DFT results

DFT-r2SCAN gives Cu substituting for Co at the coincidence interface of Si-terminated CoSi2(111) with Ta-terminated WC-type TaN(0001) (one solute atom per 0.86 nm², matched at 7:12 surface cells, rotated by 10.9°, TaN strained by -2.2% and -2.2%) (remark: not checked against measurements; an idealized interface, with no sites tried inside the TaN; the conductor would break within itself first) a free-surface segregation energy E_seg^FS (solute on the TaN fracture surface, referenced to a substitutional site in bulk CoSi2, negative if bound) of 0.45 eV.